Calculated properties

Within r2SCAN, over all directions, YCu2ScO4 in R-3m is found to have an electron band mass of 0.85 m0.
Within r2SCAN, without spin-orbit coupling, over all directions, the zinc beryllium sulfide ZnBe2S3 in P61 is found to have an electron band mass of 0.66 m0.
B1 SrO was studied in HSE06 with spin-orbit coupling where it matters, over all directions, where its electron band mass equals 0.52 m0. In the lab, SrO (Fm-3m) shows an electron mass of 0.77 m_e (polaron, Hall mobility).
Sr3(AsO4)2 in R-3m was studied in HSE06 with spin-orbit coupling where it matters, over all directions, where its electron band mass equals 0.41 m0.
Within r2SCAN+rVV10, GeAs2O7 in R-3c is found to have an electron band mass of 0.47 m0.
the cesium gold iodide Cs4AuI3 in Im-3m was studied in r2SCAN+rVV10, where its electron band mass equals 0.43 m0.
Within r2SCAN+rVV10, without spin-orbit coupling, over all directions, Y3AgSiSe7 in R3 is found to have an electron band mass of 0.76 m0.
Within r2SCAN, without spin-orbit coupling, over all directions, Sn3Zn14Mg4PbTe2O32 in C2 is found to have an electron band mass of 0.29 m0.
Within r2SCAN+rVV10, AlAsO4 in P21/c is found to have an electron band mass of 0.45 m0.
Within r2SCAN+rVV10, without spin-orbit coupling, over all directions, Zn4Ta2O9 in P-3c1 is found to have an electron band mass of 0.57 m0.
Ta2AlGa3Sb2O16 in P2 (carriers: electrons) was studied in HSE06 with spin-orbit coupling where it matters, over all directions, where its electron band mass equals 0.59 m0.
β-CuSCN in R3m was studied in r²SCAN, where its electron band mass equals 0.82 m0.